Calculated properties

crystal; symmetry; system; theory; remark; result
Ir2Si; Pnma; r2SCAN structure, axes b < a < c; r2SCAN; -; "areal ballistic conductance for transport normal to the (001) plane 0.361 ×10¹⁵ S/m²; areal ballistic conductance for transport normal to the (100) plane 0.468 ×10¹⁵ S/m²; areal ballistic conductance for transport normal to the (010) plane 0.452 ×10¹⁵ S/m²; areal ballistic conductance for transport normal to the (110) plane 0.457 ×10¹⁵ S/m²; areal ballistic conductance for transport normal to the (101) plane 0.427 ×10¹⁵ S/m²; areal ballistic conductance for transport normal to the (011) plane 0.445 ×10¹⁵ S/m²"
gaseous SiBr(NMe2); -; name: bromo(dimethylamido)silicon; r2SCAN-D4//ωB97X-D3(BJ); not checked against measurements; "vertical IP 8.66 eV; IE_ad 8.20 eV; adiabatic electron affinity (EA_a) 0.56 eV; negative-ion vertical detachment energy 1.45 eV"
adsorbed TiH(CH3)Cl2 on the Al-terminated γ-TiAl(110) surface; -; -; rev-vdW-DF2; this method missed its lab check; E_form using solid Ti and CH4, HCl and H2 gases as references -4.05 eV
gas-phase DEA pathway of GeF2(NH2) with GeF2⁻ as the ionic fragment and NH2 as the neutral fragment; -; -; B2GP-PLYP-D3(BJ)//ωB97X-D3(BJ); not checked against measurements; 0 K thermochemical threshold energy 0.64 eV